First-principles data

| compound | case | theory | remark | result |
|---|---|---|---|---|
| NH2N* dissociation to NH2* + N* at the (321) surface of molybdenum | - | optB88-vdW//rev-vdW-DF2 | not checked against measurements | reaction energy E_rxn, non-interacting separate adsorbates -2.40 eV |
| SiOCH, modeled as methylated amorphous SiO2 with 2.8 Si-CH3 and 1.4 OH per nm² | reaction [C5H15N2Si]* + Ru(tmm)(CO)3 → [C5H15N2Si]Ru(tmm)(CO)2* + CO (Ru(tmm)(CO)3 = tricarbonyl(trimethylenemethane)ruthenium) at a full inhibitor layer of tris(dimethylamino)(methyl)silane (bound by SiMe(NMe2)3 + H* → SiC5H15N2* + C2H7N; 0.7 per nm²), in-plane cell area 1.45 nm² | r²SCAN+rVV10 | not checked against measurements; one patch of a glass that a learned potential made; the slab may have a lower form | reaction energy from the separated reactants to the adsorbed products 0.55 eV; overall energy change of reaction from isolated reactants to isolated products 0.77 eV |
| reaction Si(CH3)(OCH(CH2N(CH3)2)(CH3))* → SiOCH(CH2N(CH3)2)(CH3)* + CH3* on Cu(111) | - | RPBE//rev-vdW-DF2 | not checked against measurements | reaction energy E_rxn, non-interacting separate adsorbates 1.07 eV |
| the reaction SiHOCH(CH2N(CH3)2)(CH3)* → dmap* + SiH* on Ni-terminated δ-Ni2Si(100) (axes b < a < c) | dmap: 1-dimethylamino-2-propoxide | rev-vdW-DF2 | not checked against measurements | reaction energy E_rxn, non-interacting separate adsorbates 0.15 eV |
| surface reaction CH3C(O)NCH2(ads) + O(ads) → CH3C(O)NCH(ads) + OH(ads) on Ir(111) | - | optB88-vdW//rev-vdW-DF2 | not checked against measurements | reaction energy E_rxn, non-interacting separate adsorbates 0.53 eV |
| RuO2* dissociation to RuO* + O* on C/Ru(0001) with 3.9 C atoms/nm² | slab cell with a surface area of 1.02 nm² | optB88-vdW//rev-vdW-DF2 | this method puts whole depositions too far uphill; the layer rearranges into a higher form than its reference, and a lower one may exist; the search may have missed a lower arrangement of the layer | reaction energy E_rxn, non-interacting separate adsorbates -0.05 eV |
| reaction W(CH3C(CH2)(CH3)N)((CH3)3CN)(N(CH3)2)2* → W((CH3)3CN)(N(CH3)2)2* + CH3C(CH2)(CH3)N* on W(110) | - | rev-vdW-DF2 | this method puts whole depositions too far uphill | reaction energy E_rxn, non-interacting separate adsorbates -1.34 eV |
| *CH2CH → *C2H2 + *H on C54-TiSi2(111) (Si-terminated) | - | rev-vdW-DF2 | not checked against measurements | reaction energy E_rxn, non-interacting separate adsorbates 0.01 eV |
| a-TiO2 (4.1 OH/nm²) | reaction O-H* + MoO2Cl2 → O-MoO2Cl* + HCl at a full inhibitor layer of butylphosphonic acid (bound by BuPO3H2 + OH* → PC4H10O3* + H2O; 3.4 per nm²), in-plane cell area 1.46 nm² | ωB97M-V//r²SCAN+rVV10 | not checked against measurements; one patch of a glass that a learned potential made; the separated products may be too high | overall energy change of reaction from isolated reactants to isolated products 1.84 eV |
| Al(CH3)3Cl* → Al(CH3)3* + Cl* on the Al-terminated θ-CuAl2(001) surface | - | RPBE//rev-vdW-DF2 | this method puts whole depositions too far uphill | reaction energy E_rxn, non-interacting separate adsorbates -0.06 eV |
| Cl-terminated Si(111) with one Cl per top-layer Si atom | etch step (*Si)2SiCl2 → the surface without it + SiCl2(g) (SiCl2 leaving; once the site has reacted with 1 Cl2), 1.15 nm² slab cell | r²SCAN+rVV10 | this method missed its lab check on desorption; an adsorbed atom starts beneath the surface; includes the strain of a crowded layer | reaction energy including product desorption 0.47 eV |
| a-Al2O3 (7.2 OH/nm²) | reaction Mo(cht)(CO)3 → Mo(cht)(CO)2* + CO (Mo(cht)(CO)3 = tricarbonyl(cycloheptatriene)molybdenum) at a full inhibitor layer of (dimethylamino)trimethylsilane (bound by SiMe3(NMe2) + H* → SiC3H9* + C2H7N; 2.7 per nm²), less one molecule per cell,, in-plane cell area 1.11 nm² | HSE06-D3(BJ)//r²SCAN+rVV10 | not checked against measurements; one patch of a glass that a learned potential made; the slab has a lower form | reaction energy from the separated reactants to the adsorbed products -0.15 eV; overall energy change of reaction from isolated reactants to isolated products 0.17 eV |
| Ti(NH)Br4(a) → Ti(NH)Br3(a) + Br(a) on TiN(100)-N/Ti | - | r²SCAN+rVV10//rev-vdW-DF2 | this method puts whole depositions too far uphill | reaction energy E_rxn, non-interacting separate adsorbates -0.99 eV |
| reaction Si2* → 2 Si* on Si-terminated MnP-type RhSi(011) (axes b < a < c) | - | optB88-vdW//rev-vdW-DF2 | not checked against measurements | reaction energy E_rxn, non-interacting separate adsorbates -0.49 eV |
| the reaction SiClN(CH3)2* → SiN(CH3)2* + Cl* on Si/Ti-terminated Ti5Si3(0001) | - | optB88-vdW//rev-vdW-DF2 | not checked against measurements; the program warned about an electronic state | reaction energy E_rxn, non-interacting separate adsorbates -0.89 eV |
| amorphous Si3N4 with 4.3×10¹⁴ cm⁻² NH2 and 4.3×10¹⁴ cm⁻² NH | reaction N-H* + Hf(MeCp)2Me2 → N-Hf(MeCp)2Me* + CH4 (Hf(MeCp)2Me2 = dimethylbis(methylcyclopentadienyl)hafnium), in-plane cell area 2.33 nm² | optB88-vdW//r²SCAN+rVV10 | not checked against measurements; its edge-sharing tetrahedra may be unusually reactive; one patch of a glass that a learned potential made; the slab has a lower form | reaction energy from the separated reactants to the adsorbed products -2.46 eV; overall energy change of reaction from isolated reactants to isolated products -2.21 eV; by-product desorption energy 0.24 eV |
| a-HfO2 (6.7 OH/nm²) | reaction [CH3S]* + HfCp(NMe2)3 → NMe2* + [CH3S]Hf(C5H5)(NMe2)2 (HfCp(NMe2)3 = (cyclopentadienyl)tris(dimethylamido)hafnium) at a full inhibitor layer of methanethiol (bound by MeSH + OH* → CH3S* + H2O; 3.3 per nm²), in-plane cell area 1.19 nm² | ωB97M-V//r²SCAN+rVV10 | not checked against measurements; one patch of a glass that a learned potential made | reaction energy from the separated reactants to the adsorbed products -1.13 eV; overall energy change of reaction from isolated reactants to isolated products -0.11 eV |
| amorphous WO3 with 4.1 OH per nm² (a model of tungsten's native oxide) | reaction Hf(NO3)4 → Hf(NO3)3* + NO3*, 1.46 nm² cell | optB88-vdW//r²SCAN+rVV10 | not checked against measurements; one patch of a glass that a learned potential made | E(adsorbed products) − E(separated reactants), with the surface annealed -1.36 eV |
| c-C5H5(a) → c-[CCHCHCHCH](a) + H(a) on NiSi2(111) (Si-terminated) | - | rev-vdW-DF2 | not checked against measurements | reaction energy E_rxn, non-interacting separate adsorbates 0.08 eV |
| amorphous Si46N32C26H28 (SiCN:H, [H] = 21 at.%) | reaction Si-H + H2O → Si-OH + H2 of one molecule with one Si-H bond, one site selected as typical, initial bond length 1.46 Å, attacked Si linked to 1 H and 3 N, leaving-group H to 1 Si | rev-vdW-DF2 on r²SCAN+rVV10 geometries | the same calculation in r2SCAN+rVV10 missed its lab check on reaction energies; the glass is a bond-switching model; this glass's gap and easiest reactions may be those of defects | reaction energy ΔE (from the isolated molecule and bare glass, byproduct released as gas, negative if favorable) -0.73 eV |
| reaction Ni(Cp)* + H* → Ni* + CpH* on Ni/Si-terminated NiSi(111) | - | optB88-vdW//rev-vdW-DF2 | this method puts whole depositions too far uphill | reaction energy E_rxn, non-interacting separate adsorbates 0.14 eV |
| unmodified (10-10) surface of B4-type (wurtzite) ZnO | ligand transfer O* + TiF4 → O-TiF3* + F*, which hands F to a top Zn atom (originally bonded to 3 O), 1.34 nm² slab cell | rev-vdW-DF2//r²SCAN+rVV10 | not checked against measurements; the ligand ends on another atom | product energy with respect to the separated reactants -1.85 eV |
| AlH3Br* → AlH2Br* + H* on the Al-terminated Al3Ti(110) surface | - | optB88-vdW//rev-vdW-DF2 | this method puts whole depositions too far uphill | reaction energy E_rxn, non-interacting separate adsorbates -0.10 eV |
| Si2H6* → 2 SiH3* on Cl-precovered Rh(111) (4.0 Cl/nm²) | slab cell with a surface area of 1.01 nm² | r²SCAN+rVV10//rev-vdW-DF2 | not checked against measurements; it may split as it lands; an adsorbed state may be short-lived; the slab's lower magnetic state isn't used | reaction energy E_rxn, non-interacting separate adsorbates -3.94 eV |